c-silicon, substitutional W, charge 0, spin 1, about Td symmetry, nucleus: Si with 3 Si at 2.36 Å and 1 W at 2.45 Å, 2.45 Å from the atom with the most spin, mean of 4 alike | DD-PBE0 on HSE06 geometries (remark: the isotropic part lacks core polarization) | isotropic ²⁹Si hyperfine coupling a: 28.2 MHz | axial ²⁹Si hyperfine coupling b (A∥ = a + 2b): 0.86 MHz
beta-silicon nitride in P63/m, Ge–H complex (Ge_Si–H_i), charge 0, spin 1/2, about Cs symmetry, nucleus: Si with 4 N at 1.71 to 1.77 Å, 2.77 Å from the atom with the most spin, mean of 2 alike | r²SCAN on HSE06 geometries (remark: this charge is never the stable one; the isotropic part lacks core polarization) | isotropic ²⁹Si hyperfine coupling a: 1.58 MHz | axial ²⁹Si hyperfine coupling b (A∥ = a + 2b): -1.12 MHz
4H-silicon carbide, O–vacancy complex (O_C–V_Si), 4H polytype, charge -1, spin 1/2, on the hexagonal site of C and the quasi-cubic site of Si, about C1 symmetry, nucleus: Si with 4 C at 1.83 to 1.90 Å, 1.83 Å from the atom with the most spin | HSE06 (remark: the isotropic part lacks core polarization) | isotropic ²⁹Si hyperfine coupling a: 31.4 MHz | axial ²⁹Si hyperfine coupling b (A∥ = a + 2b): 0.94 MHz
alpha-quartz silica in P3221, As–vacancy complex (As_Si–V_Si), charge 0, spin 1/2, about C1 symmetry, nucleus: Si with 4 O at 1.60 to 1.69 Å, 2.44 Å from the atom with the most spin | r²SCAN on HSE06 geometries (remark: the isotropic part lacks core polarization) | isotropic ²⁹Si hyperfine coupling a: 12.1 MHz | axial ²⁹Si hyperfine coupling b (A∥ = a + 2b): 0.72 MHz
zinc-blende SiGe in F-43m, vacancy–H complex (V_Si–H_i), an ordered alloy, charge -2, spin 1/2, about Cs symmetry, nucleus: Si with 4 Ge at 2.40 Å, 6.19 Å from the atom with the most spin, mean of 2 alike | r²SCAN on HSE06 geometries (remark: the isotropic part lacks core polarization) | isotropic ²⁹Si hyperfine coupling a: -7.83 MHz | axial ²⁹Si hyperfine coupling b (A∥ = a + 2b): -0.97 MHz
sinoite (disilicon dinitride oxide), O monovacancy, charge -1, spin 1/2, about C1 symmetry, nucleus: Si with 3 N at 1.79 to 1.84 Å and 1 Si at 2.38 Å, with the most spin | HSE06 (remark: the isotropic part lacks core polarization) | isotropic ²⁹Si hyperfine coupling a: 14.9 MHz | axial ²⁹Si hyperfine coupling b (A∥ = a + 2b): -19.6 MHz
hafnon (hafnium silicate), Hf monovacancy, charge +1, spin 1/2, about C1 symmetry, nucleus: Si with 4 O at 1.60 to 1.70 Å, 1.7 Å from the atom with the most spin | DD-PBE0 on HSE06 geometries (remark: the state is in doubt; the isotropic part lacks core polarization) | isotropic ²⁹Si hyperfine coupling a: 31.8 MHz | axial ²⁹Si hyperfine coupling b (A∥ = a + 2b): -0.98 MHz